Simulation summary

gas-phase dissociative electron attachment e⁻ + CF3CF2CHF2 → n-C3F7 + H⁻, parent molecule: 1,1,1,2,2,3,3-heptafluoropropane by ωB97M-V//ωB97X-D3(BJ) (remark: not checked against measurements) => reaction threshold energy from thermochemistry at 0 K 3.57 eV
gas-phase reaction e + Sb(CF3)Cl2 → CF3⁺ + SbCl2 + 2e by r2SCAN-D4//ωB97X-D3(BJ) (remark: not checked against measurements) => reaction threshold energy from thermochemistry at 0 K 11.22 eV
gas-phase ion-pair formation e⁻ + SiMe2(NH2)2 → SiMe2(NH2)⁺ + NH2⁻ + e⁻ by B2GP-PLYP-D3(BJ)//ωB97X-D3(BJ) (remark: not checked against measurements) => reaction threshold energy from thermochemistry at 0 K 9.61 eV
gas-phase ion-pair formation e⁻ + ScMe3 → ScMe2⁺ + CH3⁻ + e⁻ by B2GP-PLYP-D3(BJ)//ωB97X-D3(BJ) (remark: not checked against measurements) => reaction threshold energy from thermochemistry at 0 K 8.97 eV
gas-phase dissociative electron attachment e⁻ + P(OMe) → P⁻ + OCH3 by r2SCAN-D4//ωB97X-D3(BJ) (remark: not checked against measurements) => reaction threshold energy from thermochemistry at 0 K 2.42 eV
gas-phase electron-impact dissociative ionization e + RuHCl2 → RuHCl⁺ + Cl + 2e by r2SCAN-D4//ωB97X-D3(BJ) (remark: not checked against measurements) => reaction threshold energy from thermochemistry at 0 K 12.45 eV
the gas-phase dissociative ionization e⁻ + TeH(SiH3) → Te(SiH3)⁺ + H + 2 e⁻ by CCSD(T)//ωB97X-D3(BJ) (remark: not checked against measurements) => reaction threshold energy from thermochemistry at 0 K 11.21 eV
the gas-phase dissociative ionization e⁻ + SbMe2 → SbMe⁺ + CH3 + 2 e⁻ by PBE0-D3(BJ)//ωB97X-D3(BJ) (remark: not checked against measurements) => reaction threshold energy from thermochemistry at 0 K 10.23 eV